Task: estimate the HSE06 result for a film with its surfaces parallel to the (100) planes of Rb2AuCuTe2 (thickness ≈ 8 Å, indices referred to the ordered cell).
Answer: electron affinity (EA) 1.93 eV

Task: estimate the r2SCAN result for Al6AsSb5(100) surface (#5) (film 6.4 angstroms in thickness).
Answer: electron affinity (EA) 4.91 eV

Task: estimate the r2SCAN result for InGa2N2As(11-20) surface (#156) (film 7.1 angstroms in thickness).
Answer: electron affinity (EA) 4.40 eV

Task: estimate the MS0 result for MgCd4S3Se2(11-20) surface (#160) (film 8.3 angstroms in thickness).
Answer: electron affinity (EA) 3.91 eV

Task: estimate the r2SCAN+SOC result for the (100) surface of CsBi2F7 (Cmmm) (14.5 Å film).
Answer: electron affinity (EA) 3.71 eV

Q: What does HSE03 give for CuCd2GaS4(010) surface (#8) (film 9.7 angstroms in thickness)?
A: The electron affinity (EA) is 3.85 eV.

Task: estimate the HSEsol result for the (010) surface of Pb5S2SeTe2 (Imm2) (6.2 Å film).
Answer: electron affinity (EA) 3.05 eV

Q: What does r2SCAN give for the (001) surface of KCl3 (P-1) (22.8 Å film)?
A: The electron affinity (EA) is 4.58 eV.